compound, space group, system, theory, remark, result
Y4SnSbSeS, P2/m, -, DFT-LDA, -, volume 24.7 Å³/atom
rhombohedral SnGe12Si, "R3m, No. 160", "point defect V(Ge)^0 (site 9 of 12), 42-atom cell, from the pure elements", PET-OMAD-S (machine-learned potential), -, formation energy 2.33 eV
BaSr2O3, Immm, "(100) surface, 7.4 Å film", r²SCAN+D4, -, electron affinity 0.87 eV
cubic BeCu3S4, "P-43m, No. 215", -, LAK, doubtful: it includes the strain energy of another functional's geometry, formation energy -0.54 eV/atom